Simulation summary

Crystal, Space group, System, Functional, Remark, Isotropic hyperfine coupling constant of ¹⁷⁷Hf [MHz], Axial hyperfine constant b of hafnium-177 with A∥ = a + 2b [MHz]
monoclinic HfO2, P21/c, "F on O's site next to F on O's site, charge -1, spin 1/2, on the O site with 3 Hf at a mean 2.08 Å and the O site with 3 Hf at a mean 2.08 Å, about C1 symmetry, nucleus: Hf with 7 O at 2.07 to 2.24 Å, 3.34 Å from the atom with the most spin", PBEsol on HSE06 geometries, "hardly checked against measurements for such a metal; the orbital term is left out, and may be large; the isotropic part lacks core polarization", 19.6, 1.91